Simulation summary

wurtzite GaN (P63mc), vacancy of N, charge +2, spin 1/2, about C3v symmetry, nucleus: Ga with 4 N at 1.93 to 2.00 Å, 5.3 Å from the atom with the most spin, mean of 3 alike by PBEsol on HSE06 geometries (remark: this charge is never the stable one) -> quadrupole coupling eQVzz/h of ⁶⁹Ga 16.7 MHz, net spin on the atom (in its Voronoi cell) 0.004 electrons